Computed values

* free-standing HfO2 slab (parent phase: polar orthorhombic Pca21, orientation: (011), cation layers: 8), polar along c, peroxide formed by adding 1 O to each face of the 37 Å² cell: HSE06 on r2SCAN+rVV10 geometries (remark: not checked against measurements; includes the effect of the field from its faces' net charge; it may have no barrier to the lower form; only metastable) surface excess energy per unit area relative to the parent crystal and gaseous O2 at 0 K, averaged over both sides 1.834 J/m^2, ΔE vs. bulk m-phase (P21/c) and free O2 at 0 K 603.8 meV per cation
* a free-standing (011) film of 7 cation layers cut from polar orthorhombic (Pca21) ZrO2, polar axis c, bare: LDA on r2SCAN+rVV10 geometries (remark: not checked against measurements; includes the effect of the field from its faces' net charge; it may have no barrier to the lower form; only metastable) slab energy in excess of the bulk crystal divided by the total area of both surfaces 1.834 J/m^2, ΔE vs. bulk monoclinic (P21/c) 658.9 meV per cation